Simulation summary

When one triplet O2 molecule in borosilicate glass (Si30B8O72 model, Si:B = 15:4) (at one cell's bottleneck, in a ring of 8 Si and 8 O atoms, centred 1.98 Å from the nearest atom of the undisturbed glass, closest contact O to B 2.60 Å) is calculated with PBE0-D3(BJ) on r2SCAN+rVV10 geometries (remark: not checked against measurements; the glass is a bond-switching model; the search can miss sites where the gas takes an electron or reacts), the activation energy for permeation, from the gas phase to the top of the easiest path through the glass is 0.61 eV and the migration energy E_m (deepest site to the peak of the lowest-barrier path across the glass) is 0.85 eV. We ran r2SCAN on r2SCAN+rVV10 geometries on one N2 molecule in amorphous Y2O3 network (at one cell's bottleneck, in a ring of 4 Y and 4 O atoms, centred 1.4 Å from the nearest atom of the undisturbed glass, closest contact N to O 2.30 Å) (remark: not checked against measurements; a learned potential made the glass; bonds of the glass change; one of the path's saddles is unconfirmed, so the barrier may be too low; a lower path may be missing) and found that its activation energy for permeation, from the gas phase to the top of the easiest path through the glass is 3.65 eV and its migration energy E_m (deepest site to the peak of the lowest-barrier path across the glass) is 3.01 eV. When one triplet O2 molecule in amorphous Na2Si2O5 network (at one cell's bottleneck, in a ring of 4 Na, 2 Si and 6 O atoms, centred 1.42 Å from the nearest atom of the undisturbed glass, closest contact O to O 2.56 Å) is calculated with PBE0-D3(BJ) on r2SCAN+rVV10 geometries (remark: not checked against measurements; a learned potential made the glass; bonds of the glass change; the search can miss sites where the gas takes an electron or reacts), the activation energy for permeation, from the gas phase to the top of the easiest path through the glass is 0.91 eV and the migration energy E_m (deepest site to the peak of the lowest-barrier path across the glass) is 1.08 eV. We ran r2SCAN+rVV10 on one Ne atom in amorphous Y2Si2O7 network (at one cell's bottleneck, in a ring of 2 Y, 2 Si and 4 O atoms, centred 1.53 Å from the nearest atom of the undisturbed glass, closest contact Ne to O 2.32 Å) (remark: not checked against measurements; a learned potential made the glass; bonds of the glass change) and found that its activation energy for permeation, from the gas phase to the top of the easiest path through the glass is 2.05 eV, its migration energy E_m (deepest site to the peak of the lowest-barrier path across the glass) is 2.12 eV and its ΔZPE (permeation barrier) is 0.04 eV. We ran r2SCAN on r2SCAN+rVV10 geometries on one Kr atom in amorphous GeS2 network (at one supercell's bottleneck, with a closest Kr–S contact of 3.22 Å and its centre 1.94 Å from the nearest atom of the empty host) (remark: not checked against measurements; a learned potential made the glass) and found that its activation energy for permeation, from the gas phase to the top of the easiest path through the glass is 1.25 eV and its migration energy E_m (deepest site to the peak of the lowest-barrier path across the glass) is 1.17 eV. We ran r2SCAN+rVV10 on one H2 molecule in amorphous MgAl2O4 (at one cell's bottleneck, in a ring of 4 Al, 1 Mg and 5 O atoms, centred 1.55 Å from the nearest atom of the undisturbed glass, closest contact H to O 1.89 Å) (remark: not checked against measurements; a learned potential made the glass) and found that its activation energy for permeation, from the gas phase to the top of the easiest path through the glass is 1.84 eV, its migration energy E_m (deepest site to the peak of the lowest-barrier path across the glass) is 1.88 eV and its ΔZPE (permeation barrier) is 0.17 eV. We ran r2SCAN on r2SCAN+rVV10 geometries on one NO molecule in amorphous As2Se3 network (at one supercell's bottleneck, with a closest N–As contact of 2.49 Å and its centre 2.6 Å from the nearest atom of the empty host) (remark: not checked against measurements; a learned potential made the glass; the search can miss sites where the gas takes an electron or reacts; the gas only turns or shifts at the saddle; the barrier is only a lower bound for its path) and found that its activation energy for permeation, from the gas phase to the top of the easiest path through the glass is 0.61 eV and its migration energy E_m (deepest site to the peak of the lowest-barrier path across the glass) is 0.70 eV. When one Ne atom in amorphous Sc2O3 network (at one cell's bottleneck, in a ring of 4 Sc and 4 O atoms, centred 1.54 Å from the nearest atom of the undisturbed glass, closest contact Ne to Sc 2.23 Å) is calculated with PBE0-D3(BJ) on r2SCAN+rVV10 geometries (remark: not checked against measurements; a learned potential made the glass; bonds of the glass change), the activation energy for permeation, from the gas phase to the top of the easiest path through the glass is 2.48 eV and the migration energy E_m (deepest site to the peak of the lowest-barrier path across the glass) is 1.96 eV. When one triplet O2 molecule in amorphous GeSe2 network (at one supercell's bottleneck, with a closest O–Se contact of 2.88 Å and its centre 2.46 Å from the nearest atom of the empty host) is calculated with r2SCAN on r2SCAN+rVV10 geometries (remark: not checked against measurements; a learned potential made the glass; the search can miss sites where the gas takes an electron or reacts; the top is approximate, as no saddle converged), the activation energy for permeation, from the gas phase to the top of the easiest path through the glass is 0.56 eV and the migration energy E_m (deepest site to the peak of the lowest-barrier path across the glass) is 0.64 eV. When one triplet O2 molecule in amorphous MgSiO3 network is calculated with PBE0-D3(BJ) on r2SCAN+rVV10 geometries (remark: not checked against measurements; a learned potential made the glass; the search can miss sites where the gas takes an electron or reacts; in some cells a lower path may be missing, or counted from a lower form of the glass, or the gas is partly an ion, which semilocal DFT favours), the activation energy for permeation, from the gas phase to the top of the easiest path through the glass (median of 5 cells) is 2.91 eV and the median diffusion barrier over 5 cells (highest point on the lowest-barrier path through the glass, relative to the lowest-energy site) is 2.55 eV. We ran r2SCAN+rVV10 on one CH4 molecule in amorphous TiSi2O6 (at one cell's bottleneck, in a ring of 2 Ti, 5 Si and 7 O atoms, centred 1.8 Å from the nearest atom of the undisturbed glass, closest contact H to O 1.99 Å) (remark: not checked against measurements; a learned potential made the glass; bonds of the glass change; a lower path may be missing) and found that its activation energy for permeation, from the gas phase to the top of the easiest path through the glass is 1.42 eV, its migration energy E_m (deepest site to the peak of the lowest-barrier path across the glass) is 1.73 eV and its ΔZPE (permeation barrier) is 0.13 eV.